rhombohedral AlAuFe8 (space group R3m, #160) was studied in r2SCAN meta-GGA, where its bulk modulus equals 161 GPa.
Within RPBE, a (112)-oriented surface of orthorhombic B4Ni4Zn (space group Immm, #71) is found to have an adsorption energy of H by RPBE of -0.43 eV, an adsorption energy of S by RPBE of -1.36 eV and an adsorption energy of H less that of S by RPBE of 0.93 eV.